{"compound": "CoNiCu4", "space_group": "P3m1", "system": "(11-20) facet, 5.0 Å film", "method": "AM05", "vacuum work function [eV]": 4.11}
{"compound": "Nb6WPd", "space_group": "I4/mmm", "system": "(100) facet, 11.4 Å film", "method": "r2SCAN+rVV10", "vacuum work function [eV]": 4.47}
{"compound": "In7P5As2", "space_group": "I-4m2", "system": "Ge incorporated on the In sublattice (GeIn) (site 2 of 4), 1 in 14", "method": "vdW-DF2", "remark": "doubtful: it includes the strain energy of another functional's geometry", "substitution energy [eV]": 0.71}
{"compound": "Zr2Ta2WC5", "space_group": "C2/m", "system": "Ti substituting for Zr, 1 in 6", "method": "HSEsol+SOC", "D(E) averaged from about 0.4 eV below to about 0.4 eV above E_F [states/eV per atom]": 0.190}
{"compound": "Pt7Cu", "space_group": "Fm-3m", "system": "Hf substituting for Pt (next to 12 Pt), 1 in 28", "method": "DFT-PBEsol", "D(E) averaged from about 0.4 eV below to about 0.4 eV above E_F [states/eV per atom]": 1.049}
{"compound": "LiAg3Pb4Te4F4", "space_group": "I-42m", "method": "PET-MAD-S 1.6 (machine-learned potential)", "arithmetic mean of the Voigt and Reuss shear moduli [GPa]": 15.08, "Hill Young's modulus E_H [GPa]": 41.05, "highest Γ-point phonon frequency of the simulation cell [1/cm]": 278.6, "energy relative to the composition-weighted average of AgPbTeF and LiPbTeF in their P4/nmm forms [meV per atom]": 0.881, "Hill-averaged Poisson ratio": 0.361, "isotropic aggregate V_P [km s⁻¹]": 2.942}
{"compound": "Cs2CdNiF6", "space_group": "Fm-3m", "system": "Ga substituting for Cd, 1 in 4", "method": "PBEsol+DMFT", "remark": "not the ground state", "max. long-lived d moment (PM state) [μB]": 1.947, "maximum instantaneous local moment of a d shell [μB]": 1.960}
{"compound": "ordered YAs0.2Sb0.8", "space_group": "I4/mmm", "system": "(100) facet, 8.6 Å film", "method": "DFT-r2SCAN", "vacuum work function [eV]": 3.90}